DFT results

r²SCAN gives ordered Rb₀.₅K₀.₅HCl₂ [I422] (remark: doubtful) a harmonic mean of the directional hole effective masses of 1.507 m₀. TASK predicts that LaInSe2 [Pmn21] has a harmonic mean of the directional hole effective masses of 0.350 m₀. optB88-vdW predicts that NaLi3Be2S4 [Cm] has a harmonic mean of the directional hole effective masses of 0.999 m₀. r2SCAN+rVV10 predicts that ordered TlI₀.₇₅Cl₀.₂₅ [Cm] (remark: doubtful) has a harmonic mean of the directional hole effective masses of 1.001 m₀. WC gives MgGeAs₂O₈ [C2/m] (remark: doubtful) a harmonic mean of the directional hole effective masses of 1.985 m₀. r²SCAN gives InB₄P₄Sb [I4̄] a harmonic mean of the directional hole effective masses of 0.403 m₀. r²SCAN gives Ga₅Al₂P₄As₃ [R3m] a harmonic mean of the directional hole effective masses of 0.235 m₀. LDA predicts that TiZrSnS₆ [Cm] has a harmonic mean of the directional hole effective masses of 0.927 m₀. SOGGA11 gives MgZnCdSSe₂ [Cc] a harmonic mean of the directional hole effective masses of 0.508 m₀ and a maximum zone-centre vibrational frequency of the computational cell of 314.3 cm⁻¹. BLYP gives NaIn₂Cl₃ [Immm] (remark: doubtful: it relaxed to a cell whose proportions differ from the given one's by over 8%) a harmonic mean of the directional hole effective masses of 0.774 m₀. GGA-PBEsol gives ordered BeCd₀.₅Zn₀.₅Te₂ [I4̄] a harmonic mean of the directional hole effective masses of 0.262 m₀, a shear modulus (VRH average) of 27.16 GPa, a VRH Young's modulus of 69.45 GPa, a single-crystal elastic constant C11 of 78.96 GPa and a single-crystal elastic constant C12 of 40.58 GPa. MN12-L predicts that MgSeO₄ (magnesium selenate) [Pmn2₁] has a harmonic mean of the directional hole effective masses of 2.453 m₀.